Simulation summary

At the DFT-PBEsol level, BaHf₂O₆Pb (No. 123) (2.5 GPa) (remark: doubtful) shows an orientationally averaged effective hole mass (harmonic average) of 1.557 m_e.